First-principles data

TiN | HSEsol | electronic density of states near the Fermi level (within about 0.2 eV) 0.327 states/eV per atom | average electron speed at the Fermi level 9.143 10⁵ m/s
cubic V4NbZr (#216) | r²SCAN | electronic density of states near the Fermi level (within about 0.2 eV) 1.789 states/eV per atom | directionally averaged bare plasma frequency 3.676 eV | direction-averaged resistivity scaling figure of merit (ρ0λ) 8.160 10⁻¹⁶ Ω m²